Computed values

As incorporated on the Se sublattice (As$_{Se}$) (site 4 of 7) in trigonal Mo$_2$SSe$_7$Ta$_2$ (P3m1, no. 156) (with 14.3% arsenic) was studied in r²SCAN+D3(BJ), where its lattice constant a equals 3.374 Å, its lattice constant c equals 25.40 Å, its mean distance from the doped site to its 3 nearest neighbours equals 2.505 Å and its change in volume per atom equals -0.517 %.

The (110) surface of 3C-SiC (F-43m) (12.4 Å film, hydrogen-capped) was studied in r²SCAN, where its ionization energy equals 5.27 eV.

Within PBE, orthorhombic Ge$_4$Mo$_2$Si$_4$TaW (Imm2, no. 44) is found to have a formation energy of -0.22 eV/atom.

A neutral Sn vacancy defect (Vac$_{Sn}$) in alpha-OSn (P4/nmm, no. 129) (32-site supercell) was studied in rev-vdW-DF2, where its density of states within about 0.4 eV of the Fermi level equals 0.133 states/eV per atom.